First-principles data

Hf$_{3}$Mn$_{8}$Al (space group P3m1, trigonal) / r2SCAN / principal component of the electric field gradient at the aluminum site -0.94 ×10²¹ V/m² / (V$_{xx}$ − V$_{yy}$)/V$_{zz}$ at the Al site 0.98 / modulus of the aluminum nuclear quadrupole coupling e²Qq/h 3.33 MHz / highest NQR transition frequency for Al 0.884 MHz
Ba$_{2}$ZnV$_{2}$O$_{8}$ (space group P2$_{1}$/c, monoclinic) / r2SCAN / second-order elastic constant C$_{44}$ 30.4 GPa / second-order elastic constant C$_{55}$ 38.2 GPa / second-order elastic constant C$_{66}$ 28.8 GPa / second-order elastic constant C$_{15}$ 1.6 GPa / second-order elastic constant C$_{25}$ -3.6 GPa / second-order elastic constant C$_{35}$ -2.5 GPa